{"formula": "β-Si3N4(0001) with 6.0 NH2 and 6.0 NH per nm²", "case": "surface N atom (bonded to 2 H and Si, and to Hf of the adsorbate; donating an H bond to N; 0.1 Å above the adsorbate-free surface's top heavy atom; one of 3 alike) beside the adsorbed product of the step N-HfCl3* + N2H4 → N-HfCl2(NHNH2)* + HCl (earlier: HfCl4 binds at N-H and loses Cl as HCl), coverage 0.67 per nm²", "xc": "r2SCAN on r2SCAN+rVV10 geometries", "remark": "the product may have lower forms", "atoms-in-molecules (AIM) charge on N in the ground state [e]": -1.65, "Bader charge of N with the core hole (hole charge included) [e]": -1.45, "initial-state N 1s CLS range over like atoms (max − min) [eV]": 0.57}